Simulation summary

HSE06 run on amorphous HfO2 on amorphous SiO2, Hf atom (bonded to 5 O at 1.95 to 2.42 Å and 1 F at 2.17 Å; bonded to the added F; 0.7 Å into the amorphous HfO2 from the interface) at an O vacancy with added F (charge +1; 1.2 Å into the amorphous HfO2 from the interface) in a stack (remark: one small model of the interface; includes a wider rearrangement of the stack) finished: IAO partial charge on Hf in the ground state = 1.66 e